Task: estimate the r2SCAN on HSE06 geometries result for a complex of a vacancy on the oxygen sublattice and nitrogen incorporated on the oxygen sublattice (VO–NO) in rutile germanium oxide (charge 0, spin 1/2, about C2v symmetry, nucleus: Ge with 5 O at 1.83 to 1.87 Å, with the most spin) (remark: this charge is never the stable one; the sign means little, as η is near 1).
Answer: quadrupole coupling eQVzz/h of ⁷³Ge 16.1 MHz

Q: What does PBEsol on HSE06 geometries give for Ge on Si's site next to interstitial Cu in alpha-quartz SiO2 [P3221] (charge +2, spin 1/2, about C1 symmetry, nucleus: Ge with 4 O at 1.68 to 1.81 Å, part of the defect, 2.84 Å from the atom with the most spin)?
A: The quadrupole coupling eQVzz/h of ⁷³Ge is -47.0 MHz and the net spin on the atom (in its Voronoi cell) is 0.000 electrons.